{"formula": "β-Ga2O3 (C2/m) with H on 1.11% of the O sites (6.3×10²⁰ cm⁻³)", "case": "periodic array of neutral dopants, site beside 3 Ga (1 of them tetrahedral), at the undoped r2SCAN lattice, site symmetry m, no spin-orbit coupling", "xc": "DFT-r2SCAN", "remark": "not checked against measurements; another form is close in energy, and other methods may prefer it", "EF − EC (rigid-band approximation, undoped host at the same electron concentration) [eV]": 0.838, "g(EF) of the undoped host in the rigid-band model at equal electron concentration [per eV per cm³]": 1.4e+21}
{"formula": "Sb-substituted 3C-SiC (F-43m) at a doping level of 1.8×10²¹ atoms/cm³ (3.7% of Si lattice positions)", "case": "periodic array of neutral dopants, at the undoped r2SCAN lattice, no spin-orbit coupling", "xc": "HSE06 on r2SCAN geometries", "remark": "not checked against measurements", "Fermi energy above the conduction band edge for jellium doping of the pure host to the same electron density [eV]": 0.745}
{"formula": "InGaZnO4 (R3m) with Sn on 11.1% of the In sites (1.4×10²¹ cm⁻³)", "case": "crystal with Ga and Zn in separate layers, periodic array of neutral dopants, at the undoped r2SCAN lattice, no spin-orbit coupling", "xc": "TASK on r2SCAN geometries", "remark": "not checked against measurements", "EF − EC (rigid-band approximation, undoped host at the same electron concentration) [eV]": 1.249, "g(EF) of the undoped host in the rigid-band model at equal electron concentration [per eV per cm³]": 2.1e+21}
{"formula": "Ge-substituted β-Ga2O3 (C2/m, Ge on Ga sites, Ge/(Ge+Ga) = 4.17 at.%, 1.6×10²¹ cm⁻³)", "case": "periodic array of neutral dopants, site beside 4 O, at the undoped r2SCAN lattice, site symmetry m, no spin-orbit coupling", "xc": "DFT-r2SCAN", "remark": "not checked against measurements; another form is close in energy, and other methods may prefer it", "Fermi energy above the conduction band edge for jellium doping of the pure host to the same electron density [eV]": 1.364}
{"formula": "Ia-3 In2O3 with 9.5×10²⁰ Ge atoms/cm³ occupying 3.12% of the In positions", "case": "periodic array of neutral dopants, site beside 6 O, at the undoped r2SCAN lattice, site symmetry -3, no spin-orbit coupling", "xc": "HSE06 on r2SCAN geometries", "remark": "not checked against measurements; another form is close in energy, and other methods may prefer it", "EF relative to the CB edge [eV]": 1.222}
{"formula": "P42/mnm SnO2 with [W_Sn] = 1.7×10²¹ cm⁻³ (6.25% of Sn sites)", "case": "periodic array of neutral dopants, at the undoped r2SCAN lattice, no spin-orbit coupling", "xc": "HSE06 on r2SCAN geometries", "remark": "not checked against measurements; dopant states pin the Fermi level, so the carrier count is an estimate", "EF relative to the CB edge [eV]": 0.621}
{"formula": "Si3Ge (P-4m2) with As on 6.25% of the Ge sites (7.5×10²⁰ cm⁻³)", "case": "ordered alloy, periodic array of neutral dopants, at the undoped r2SCAN lattice, no spin-orbit coupling", "xc": "TASK on r2SCAN geometries", "remark": "not checked against measurements; the sampled k-points may miss some valleys", "EF relative to the CB edge [eV]": 0.513}
{"formula": "P63mc ZnO containing 2.6×10²¹ cm⁻³ of Al_Zn substitutional defects (6.25% of Zn sites)", "case": "periodic array of neutral dopants, at the undoped r2SCAN lattice, no spin-orbit coupling", "xc": "HSE06 on r2SCAN geometries", "remark": "not checked against measurements", "Fermi energy above the conduction band edge for jellium doping of the pure host to the same electron density [eV]": 1.854}
{"formula": "Te-doped Si3Ge (P-4m2, 6.25% of Ge sites substituted, 7.5×10²⁰ cm⁻³)", "case": "ordered alloy, periodic array of neutral dopants, at the undoped r2SCAN lattice, no spin-orbit coupling", "xc": "TASK on r2SCAN geometries", "remark": "not checked against measurements; the sampled k-points may miss some valleys", "Fermi energy above the conduction band edge for jellium doping of the pure host to the same electron density [eV]": 0.623}
{"formula": "P63mc ZnO containing 1.2×10²¹ cm⁻³ of H_O substitutional defects (2.78% of O sites)", "case": "periodic array of neutral dopants, at the undoped r2SCAN lattice, site symmetry 3m, no spin-orbit coupling", "xc": "LAK on r2SCAN geometries", "remark": "not checked against measurements; another form is close in energy, and other methods may prefer it", "Fermi energy above the conduction band edge for jellium doping of the pure host to the same electron density [eV]": 1.185}
{"formula": "InGaZnO4 (R3m) with La on 25% of the Zn sites (3.1×10²¹ cm⁻³)", "case": "crystal with Ga and Zn in separate layers, periodic array of neutral dopants, at the undoped r2SCAN lattice, no spin-orbit coupling", "xc": "LAK on r2SCAN geometries", "remark": "not checked against measurements", "EF − EC (rigid-band approximation, undoped host at the same electron concentration) [eV]": 1.952, "g(EF) of the undoped host in the rigid-band model at equal electron concentration [per eV per cm³]": 3.4e+21}
{"formula": "c-Si (Fd-3m) at a substitutional Sb doping level of 2.3×10²⁰ cm⁻³ (atomic fraction 0.463%)", "case": "periodic array of neutral dopants, at the undoped r2SCAN lattice, no spin-orbit coupling", "xc": "TASK on r2SCAN geometries", "remark": "not checked against measurements", "Fermi energy above the conduction band edge for jellium doping of the pure host to the same electron density [eV]": 0.123}
{"formula": "Ta-doped ZnO (P63mc, 2.08% of Zn sites substituted, 8.8×10²⁰ cm⁻³)", "case": "periodic array of neutral dopants, at the undoped r2SCAN lattice, site symmetry 3m, no spin-orbit coupling", "xc": "TASK on r2SCAN geometries", "remark": "not checked against measurements", "EF − EC (rigid-band approximation, undoped host at the same electron concentration) [eV]": 0.979, "g(EF) of the undoped host in the rigid-band model at equal electron concentration [per eV per cm³]": 1.7e+21}
{"formula": "β-Ga2O3 (space group C2/m) doped with 6.3×10²⁰ cm⁻³ Ta substituting for 1.67% of the Ga", "case": "periodic array of neutral dopants, site beside 6 O, at the undoped r2SCAN lattice, no spin-orbit coupling", "xc": "DFT-r2SCAN", "remark": "not checked against measurements", "EF relative to the CB edge [eV]": 0.839}
{"formula": "SiGe (F-43m) with P replacing 3.7% of the Si atoms (8.7×10²⁰ cm⁻³)", "case": "ordered alloy, periodic array of neutral dopants, at the undoped r2SCAN lattice, no spin-orbit coupling", "xc": "DFT-r2SCAN", "remark": "not checked against measurements", "EF − EC (rigid-band approximation, undoped host at the same electron concentration) [eV]": 0.260, "g(EF) of the undoped host in the rigid-band model at equal electron concentration [per eV per cm³]": 5.3e+21}
{"formula": "Ge-doped GaN (P63mc, 1.39% of Ga sites substituted, 6.1×10²⁰ cm⁻³)", "case": "periodic array of neutral dopants, at the undoped r2SCAN lattice, no spin-orbit coupling", "xc": "LAK on r2SCAN geometries", "remark": "not checked against measurements", "EF − EC (rigid-band approximation, undoped host at the same electron concentration) [eV]": 0.929, "g(EF) of the undoped host in the rigid-band model at equal electron concentration [per eV per cm³]": 1.3e+21}
{"formula": "P63mc ZnO containing 1.2×10²¹ cm⁻³ of Ga_Zn substitutional defects (2.78% of Zn sites)", "case": "periodic array of neutral dopants, at the undoped r2SCAN lattice, no spin-orbit coupling", "xc": "LAK on r2SCAN geometries", "remark": "not checked against measurements", "Fermi energy above the conduction band edge for jellium doping of the pure host to the same electron density [eV]": 1.185}
{"formula": "SnO2 (P42/mnm) with Ta on 3.12% of the Sn sites (8.6×10²⁰ cm⁻³)", "case": "periodic array of neutral dopants, at the undoped r2SCAN lattice, no spin-orbit coupling", "xc": "LAK on r2SCAN geometries", "remark": "not checked against measurements", "Fermi energy above the conduction band edge for jellium doping of the pure host to the same electron density [eV]": 1.076}
{"formula": "As-substituted 3C-SiC (F-43m) at a doping level of 1.8×10²¹ atoms/cm³ (3.7% of Si lattice positions)", "case": "periodic array of neutral dopants, at the undoped r2SCAN lattice, no spin-orbit coupling", "xc": "LAK on r2SCAN geometries", "remark": "not checked against measurements", "EF − EC (rigid-band approximation, undoped host at the same electron concentration) [eV]": 0.694, "g(EF) of the undoped host in the rigid-band model at equal electron concentration [per eV per cm³]": 4.4e+21}
{"formula": "InP (space group F-43m) doped with S to 1.2×10²¹ cm⁻³ (6.25% substitution of P)", "case": "periodic array of neutral dopants, at the undoped r2SCAN+rVV10 lattice, no spin-orbit coupling", "xc": "LAK on r2SCAN geometries", "remark": "not checked against measurements; the band is ill-defined at some k-points; the sampled k-points may miss some valleys", "EF relative to the CB edge [eV]": 0.900}
{"formula": "GaAs (F-43m) with S replacing 1.56% of the As atoms (3.4×10²⁰ cm⁻³)", "case": "periodic array of neutral dopants, at the undoped r2SCAN lattice, no spin-orbit coupling", "xc": "TASK on r2SCAN geometries", "remark": "not checked against measurements; the sampled k-points may miss some valleys", "Fermi energy above the conduction band edge for jellium doping of the pure host to the same electron density [eV]": 0.538}
{"formula": "4H-SiC (P63mc) with N on 0.781% of the C sites (3.8×10²⁰ cm⁻³)", "case": "periodic array of neutral dopants, site beside 4 Si (hexagonal), at the undoped r2SCAN lattice, site symmetry 3m, no spin-orbit coupling", "xc": "TASK on r2SCAN geometries", "remark": "not checked against measurements; another form is close in energy, and other methods may prefer it", "Fermi energy above the conduction band edge for jellium doping of the pure host to the same electron density [eV]": 0.246}
{"formula": "SnO2:Nb (P42/mnm, 2.08% of Sn sites, [Nb] = 5.7×10²⁰ cm⁻³)", "case": "periodic array of neutral dopants, at the undoped r2SCAN lattice, no spin-orbit coupling", "xc": "LAK on r2SCAN geometries", "remark": "not checked against measurements; dopant states pin the Fermi level, so the carrier count is an estimate", "EF relative to the CB edge [eV]": 0.707}
{"formula": "InGaZnO4 (R3m) with Zr on 6.25% of the Ga sites (7.7×10²⁰ cm⁻³)", "case": "crystal with Ga and Zn in separate layers, periodic array of neutral dopants, at the undoped r2SCAN lattice, no spin-orbit coupling", "xc": "LAK on r2SCAN geometries", "remark": "not checked against measurements", "EF relative to the CB edge [eV]": 0.942}
{"formula": "Fd-3m germanium host with phosphorus impurities at 3.12% occupancy of the Ge site (1.4×10²¹ cm⁻³)", "case": "periodic array of neutral dopants, at the undoped r2SCAN lattice, no spin-orbit coupling, conduction band edge taken at L", "xc": "DFT-r2SCAN", "remark": "not checked against measurements; the sampled k-points may miss some valleys", "Fermi energy above the conduction band edge for jellium doping of the pure host to the same electron density [eV]": 0.523}
{"formula": "heavily antimony-doped 3C-SiC (F-43m) with 0.926% silicon-site substitution (4.5×10²⁰ cm⁻³)", "case": "periodic array of neutral dopants, at the undoped r2SCAN lattice, no spin-orbit coupling", "xc": "DFT-r2SCAN", "remark": "not checked against measurements", "Fermi energy above the conduction band edge for jellium doping of the pure host to the same electron density [eV]": 0.305}
{"formula": "β-Ga2O3 (C2/m) with Cl on 1.67% of the O sites (9.5×10²⁰ cm⁻³)", "case": "periodic array of neutral dopants, site beside 3 Ga (1 of them tetrahedral), at the undoped r2SCAN lattice, no spin-orbit coupling", "xc": "HSE06 on r2SCAN geometries", "remark": "not checked against measurements", "EF relative to the CB edge [eV]": 1.062}
{"formula": "ZnO (P63mc) with Ga on 1.39% of the Zn sites (5.9×10²⁰ cm⁻³)", "case": "periodic array of neutral dopants, at the undoped r2SCAN lattice, no spin-orbit coupling", "xc": "DFT-r2SCAN", "remark": "not checked against measurements", "EF − EC (rigid-band approximation, undoped host at the same electron concentration) [eV]": 0.869, "g(EF) of the undoped host in the rigid-band model at equal electron concentration [per eV per cm³]": 1.4e+21}
{"formula": "GaAs (F-43m) with Te replacing 3.12% of the As atoms (6.9×10²⁰ cm⁻³)", "case": "periodic array of neutral dopants, at the undoped r2SCAN lattice, no spin-orbit coupling", "xc": "HSE06 on r2SCAN geometries", "remark": "not checked against measurements; the sampled k-points may miss some valleys", "EF relative to the CB edge [eV]": 0.715}
{"formula": "Ia-3 In2O3 with 9.5×10²⁰ F atoms/cm³ occupying 2.08% of the O positions", "case": "periodic array of neutral dopants, at the undoped r2SCAN lattice, no spin-orbit coupling", "xc": "TASK on r2SCAN geometries", "remark": "not checked against measurements", "EF − EC (rigid-band approximation, undoped host at the same electron concentration) [eV]": 1.110, "g(EF) of the undoped host in the rigid-band model at equal electron concentration [per eV per cm³]": 1.6e+21}
{"formula": "P63mc GaN containing 2.7×10²¹ cm⁻³ of Sn_Ga substitutional defects (6.25% of Ga sites)", "case": "periodic array of neutral dopants, at the undoped r2SCAN lattice, no spin-orbit coupling", "xc": "HSE06 on r2SCAN geometries", "remark": "not checked against measurements", "Fermi energy above the conduction band edge for jellium doping of the pure host to the same electron density [eV]": 1.992}
{"formula": "P63mc ZnO containing 2.6×10²¹ cm⁻³ of Ti_Zn substitutional defects (6.25% of Zn sites)", "case": "periodic array of neutral dopants, at the undoped r2SCAN lattice, no spin-orbit coupling", "xc": "TASK on r2SCAN geometries", "remark": "not checked against measurements; dopant states pin the Fermi level, so the carrier count is an estimate", "EF − EC (rigid-band approximation, undoped host at the same electron concentration) [eV]": 1.524, "g(EF) of the undoped host in the rigid-band model at equal electron concentration [per eV per cm³]": 2.8e+21}